Computed values

PBEsol on HSE06 geometries predicts that the (V_Ga–O_P) defect complex in GaP (charge -1, spin 1/2, about C1 symmetry, nucleus: P with 4 Ga at 2.36 to 2.41 Å, 3.97 Å from the atom with the most spin) (remark: the isotropic part lacks core polarization; in a test radical the isotropic part was over 25% off the all-electron value) has an isotropic ³¹P hyperfine coupling a of 32.1 MHz and an axial ³¹P hyperfine coupling b (A∥ = a + 2b) of 15.8 MHz.
r2SCAN on HSE06 geometries predicts that O on P's site next to interstitial H in zinc-blende InP in F-43m (charge +1, spin 1/2, about C3v symmetry, nucleus: P with 4 In at 2.55 to 2.56 Å, 8.11 Å from the atom with the most spin, mean of 3 alike) (remark: this charge is never the stable one; the isotropic part lacks core polarization) has an isotropic ³¹P hyperfine coupling a of 32.8 MHz and an axial ³¹P hyperfine coupling b (A∥ = a + 2b) of 4.98 MHz.